Calculated properties

Na2Cu3Ge4O12 (space group P-1) | r²SCAN | ΔHf -1.5 eV/atom
CuNb3O8 (space group P21/c) | r²SCAN | ΔHf -2.6 eV/atom